Calculated properties

When the Mn interstitial (Mn_i) in ordered Ga0.25Al0.75P in No. 215 (an ordered alloy) is calculated with HSE06, the shortest Mn–P bond length, q = +2 is 2.41 Å, the shortest Mn–P bond length, q = +1 is 2.40 Å and the shortest Mn–P bond length, q = 0 is 2.38 Å.